First-principles data

r2SCAN run on hexagonal ZnO (P63mc) with Zr substituting for 2.78% of the Zn atoms (1.2×10²¹ cm⁻³), neutral dopants in a periodic supercell, lattice constants fixed at the undoped r2SCAN values, 3m site symmetry (remark: not checked against measurements) finished: average bond length around Zr = 1.983 angstrom, smallest interatomic separation between Zr and its nearest neighbors (NN) = 1.980 angstrom, longest bond length around Zr = 1.991 angstrom, displacement Δr of Zr relative to the host lattice site = 0.08 angstrom, mean bond distance between the atom to be replaced and its first neighbours in the perfect host crystal = 1.973 angstrom
r2SCAN run on zirconium-doped P6₃mc ZnO with 2.08% substitution on the zinc sublattice (8.8×10²⁰ dopant atoms/cm³), neutral dopants in a periodic supercell, lattice constants fixed at the undoped r2SCAN values, 3m site symmetry (remark: not checked against measurements) finished: average bond length around Zr = 1.984 angstrom, smallest interatomic separation between Zr and its nearest neighbors (NN) = 1.981 angstrom, longest bond length around Zr = 1.992 angstrom, displacement Δr of Zr relative to the host lattice site = 0.07 angstrom, mean bond distance between the atom to be replaced and its first neighbours in the perfect host crystal = 1.973 angstrom
r2SCAN run on R3m InGaZnO₄ with 11.1% of the In atoms replaced by Zr (1.4×10²¹ cm⁻³), crystal with Ga and Zn in separate layers, periodic array of neutral dopants, at the undoped r2SCAN lattice, site symmetry m (remark: not checked against measurements; the cell's shape limits the site symmetry) finished: average bond length around Zr = 2.141 angstrom, smallest interatomic separation between Zr and its nearest neighbors (NN) = 2.101 angstrom, longest bond length around Zr = 2.180 angstrom, displacement Δr of Zr relative to the host lattice site = 0.25 angstrom, mean bond distance between the atom to be replaced and its first neighbours in the perfect host crystal = 2.188 angstrom
r2SCAN run on InGaZnO4 (R3m) with Zr on 6.25% of the Zn sites (7.7×10²⁰ cm⁻³), crystal with Ga and Zn in separate layers, periodic array of neutral dopants, at the undoped r2SCAN lattice, site symmetry 3m (remark: not checked against measurements) finished: average bond length around Zr = 1.990 angstrom, smallest interatomic separation between Zr and its nearest neighbors (NN) = 1.990 angstrom, longest bond length around Zr = 1.991 angstrom, displacement Δr of Zr relative to the host lattice site = 0.02 angstrom, mean bond distance between the atom to be replaced and its first neighbours in the perfect host crystal = 1.987 angstrom
r2SCAN run on Zr-substituted R3m InGaZnO₄ (Ga-site fraction 4%, dopant density 4.9×10²⁰ cm⁻³), crystal with Ga and Zn in separate layers, periodic array of neutral dopants, at the undoped r2SCAN lattice, site symmetry 3m (remark: not checked against measurements) finished: average bond length around Zr = 2.024 angstrom, smallest interatomic separation between Zr and its nearest neighbors (NN) = 1.993 angstrom, longest bond length around Zr = 2.075 angstrom, displacement Δr of Zr relative to the host lattice site = 0.02 angstrom, mean bond distance between the atom to be replaced and its first neighbours in the perfect host crystal = 1.932 angstrom
r2SCAN run on cubic In₂O₃ (space group Ia-3) in which Zr replaces 3.12% of the In atoms (9.5×10²⁰ cm⁻³), periodic array of neutral dopants, site beside 6 O, at the undoped r2SCAN lattice, site symmetry 2 (remark: not checked against measurements; another form is close in energy, and other methods may prefer it) finished: average bond length around Zr = 2.121 angstrom, smallest interatomic separation between Zr and its nearest neighbors (NN) = 2.069 angstrom, longest bond length around Zr = 2.199 angstrom, displacement Δr of Zr relative to the host lattice site = 0.01 angstrom, mean bond distance between the atom to be replaced and its first neighbours in the perfect host crystal = 2.189 angstrom, mean stress-free linear lattice strain = 0.148 %